DFT results

HSE06 hybrid DFT gives a C atom (bonded to 1 H at 1.10 Å and 3 Si at 1.87 to 1.88 Å; 0.2 Å into the 4H-SiC from the interface) in a stack of SiO2/4H-SiC(1-100) (remark: one small model of the interface) a carbon partial atomic charge (IAO scheme, ground state) of -1.03 e.